Simulation summary

DFT-r2SCAN run on A15 Nb3Ir finished: F_vib(50 K) = 31 meV/atom, F_vib(100 K) = 27 meV/atom, F_vib(200 K) = 9 meV/atom, F_vib(298 K) = -20 meV/atom, F_vib(600 K) = -151 meV/atom, F_vib(1000 K) = -386 meV/atom